At the r²SCAN-D4/SMD//B3LYP-D4 level, Si-H oxidation of SiHF2-H by H2O2(aq) (3 extra explicit H2O, [etchant] = 1 M, multistep oxidation pathway) (remark: this method missed its lab check) shows a Gibbs energy change ΔG for forming the prereaction complex from the separated reactants at 25 °C of 20.7 kJ/mol, a Gibbs energy of activation for TS1 measured from the separated reactants (Si-O formation and H transfer, 25 °C) of 23.5 kJ/mol, a relative Gibbs energy of the intermediate adduct (25 °C, separated reactants taken as zero) of 18.7 kJ/mol, a Gibbs energy of the second transition state relative to the separated reactants (Si-O forms, H-O forms, Si-H breaks, O-O breaks and H transfer, 25 °C) of 35.6 kJ/mol and a G_rel of the product complex (25 °C, reference: infinitely separated reactants) of -442.5 kJ/mol.

According to optB88-vdW//rev-vdW-DF2, the reaction CO* → C* + O* on Mo/Si-terminated tetragonal MoSi2(110) (remark: the same calculation in rev-vdW-DF2 missed its lab check; a much lower path may exist) has an intrinsic activation energy of the surface step, from the adsorbed reactant of 1.68 eV and an E_TS relative to the gas-phase reactant of -0.31 eV.

According to HSE06 ΔSCF on r²SCAN geometries, H at an interstitial site (H_i) in zinc-blende aluminum arsenide (F-43m) (charge +1, atom: Al with 1 H at 1.84 Å and 3 As at 2.40 Å, 1.8 Å from the defect) (remark: such values missed their lab check, which had only other elements) has an Al 2p BE shift vs. pristine crystal of 0.87 eV.

According to DD-RSH-CAM, a Ti-for-Zr substitution (Ti_Zr) in zircon-type ZrSiO4 (remark: less sure for a partly filled d or f shell; the carriers may be the host's own; a charge may not be stable; this method missed its lab check) has an E(-1/-2) - E_VBM of 6.94 eV and an E_CBM - E(-1/-2) of 1.03 eV.

At the ωB97X-D3(BJ) level, gaseous ZnH(NHtBu)⁻ (doublet, anion of: (tert-butylamido)hydridozinc) (remark: the ion is at best metastable) shows a Zn–H distance (center to ligand) of 1.619 Å, a zinc–nitrogen distance of 1.922 Å and a H–Zn–N interatomic angle of 130 °.

According to transition-state theory on rev-vdW-DF2//r²SCAN+rVV10, the reaction [C2H3O2]* + Zr(NMe2)4 → NMe2* + [C2H3O2]Zr(NMe2)3 (Zr(NMe2)4 = tetrakis(dimethylamido)zirconium) at a full inhibitor layer of acetic acid (bound by AcOH + OH* → C2H3O2* + H2O; 3.4 per nm²) on amorphous SiO2 with 4.1 OH per nm² (1.45 nm² cell, gas at 10 Pa) (remark: not checked against measurements; from a constrained structure, not a true saddle; one patch of a glass that a learned potential made; the slab has a lower form; with estimated vibrations) has an activation energy for reaction out of the adsorbed state from the Arrhenius equation at 250 °C of 0.37 eV, a log10 of the forward rate constant from the adsorbed state (s⁻¹) at 250 °C of 9.6, a log10 of the reverse rate constant in s⁻¹ at 250 °C of 4.8 and a log10 of the reactive sticking coefficient at 250 °C of -5.4.

At the rev-vdW-DF2//r²SCAN+rVV10 level, the reaction BuPO3H2 → O2P(OH)Bu* + H* (by O-H scission; BuPO3H2 = butylphosphonic acid) on hydroxylated m-ZrO2(-111) with 4.5 bridging OH/nm² (1.33 nm² of surface per supercell) (remark: r2SCAN+rVV10 missed its lab check on barriers; a lower path may exist) shows a transition-state level, with the zero of energy at the separated reactants of -2.22 eV.

At the r²SCAN+rVV10 level, a neutral Sc atom on Ga's site in clean (2×2)-reconstructed GaN(0001) with gallium adatoms (slab model with a 1.05 nm² lateral cell) shows a mean length of the Sc atom's bonds to the host (in an adatom's place) of 2.67 Å, a mean length of the Sc atom's bonds to the host (in the top atomic layer (a site that bears an adatom)) of 2.22 Å, a mean length of the Sc atom's bonds to the host (in the top atomic layer (a threefold site)) of 2.07 Å, an average Sc–host bond length for Sc in the third atomic layer of 2.04 Å and a mean length of the Sc atom's bonds to the host (in the fifth atomic layer) of 2.07 Å.

At the r²SCAN+rVV10 level, the Cu adatom on pseudomorphic 2 ML Pd/W(110) (remark: not checked against measurements; probably depends on the cell's size; the added element's arrangement is assumed) shows a barrier for replacement of a surface-layer atom by the adatom (exchange process) of 0.765 eV.

According to optB88-vdW//rev-vdW-DF2, the reaction Ti(NH2)Br* → Ti(NH)Br* + H* on N/Ti-terminated TiN(100) (remark: the same calculation in rev-vdW-DF2 missed its lab check; the barrier may be too low, as DFT didn't follow the whole path) has an intrinsic activation energy of the surface step, from the adsorbed reactant of 0.82 eV.

At the HSE06-D3(BJ)//r²SCAN+rVV10 level, the reaction O-Hf(C5H5)(NMe2)2* + H2O → O-Hf(C5H5)(NMe2)(OH)* + HNMe2 (co-reactant's ligand exchange; following O-H* + HfCp(NMe2)3 → O-Hf(C5H5)(NMe2)2* + HNMe2; the grafted Hf is bonded to one O of the surface) on amorphous Ta2O5 with 4.7 OH/nm² (slab model with a 1.27 nm² lateral cell) (remark: r2SCAN+rVV10 missed its lab check on barriers; a higher saddle may lie on the way; a lower path may exist; one patch of a glass that a learned potential made; the barrier may be largely the molecule's release from another site) shows an activation barrier relative to the adsorbed state of 0.59 eV and a ΔE‡ measured from the infinitely separated reactants of -0.11 eV.

At the r²SCAN-D4//ωB97X-D3(BJ) level, gaseous RuO2I⁺ (triplet, cation of: iododioxoruthenium) (remark: the singlet is spin-contaminated, so the true gap is probably about twice this; a ground state's spin is unsure) shows an electronic energy of the singlet state with respect to the triplet state of 0.01 eV.

According to HSE06 ΔSCF on r²SCAN geometries, the complex formed by N at an interstitial site and O at an interstitial site (N_i–O_i) in diamond cubic silicon (charge +1, atom: Si with 1 N at 1.72 Å, 1 O at 1.83 Å and 3 Si at 2.31 to 2.57 Å, 1.7 Å from the defect) (remark: such values missed their lab check; one k-point can split like atoms by about 0.3 eV; the frozen core may make Si's shifts 10 to 20% too large) has a Si 2p BE shift vs. pristine crystal of 2.00 eV.

According to GGA-PBEsol, the band of the Hf-O stretch of OH bonded to Hf and In (mixed with the In-O stretch of OH bonded to Hf and In; skeletal bend at In bonded to six O; one mode per cell) at the reacting site after the step O-H* + HfCl4 → O-HfCl3* + HCl on hydroxylated bixbyite In2O3(111) surface with 3.4 bridging OH/nm² (computational cell 1.8 nm² in area) (remark: not checked against measurements; the product may have lower forms) has an IR intensity per cell with the field normal to the surface of 1.0 km/mol.

At the r²SCAN+rVV10 level, BH3/hydroxylated m-HfO2(-111), OH density 2.3 nm⁻² terminal and 2.3 nm⁻² bridging (molecularly adsorbed at 0.76 per nm²) shows a Bader charge on the adsorbate (net, positive for electron loss) of 0.08 e and a vacuum level shift upon adsorption of 0.22 eV.

At the collision-limit rate theory on PBE0-D3(BJ)//ωB97X-D3(BJ) level, the vapor-phase conversion of TiI4 and BH3 into TiHI3 and BH2I by exchange of ligands (remark: not checked against measurements; no saddle was found, and the real rate may be far lower) shows a log10 k_∞ at 100 °C (upper limit, k_∞ in cm³ molecule⁻¹ s⁻¹) of -21.1, a log10 k_∞ at 200 °C (upper limit, k_∞ in cm³ molecule⁻¹ s⁻¹) of -18.1, a log10 k_∞ at 300 °C (upper limit, k_∞ in cm³ molecule⁻¹ s⁻¹) of -16.1 and a log10 k_∞ at 400 °C (upper limit, k_∞ in cm³ molecule⁻¹ s⁻¹) of -14.7.